DFT results

Task: estimate the DFT-r2SCAN result for a (001)-oriented Hf10AuC8S3 surface [C2/m, #12].
Answer: surface energy 0.20 J/m2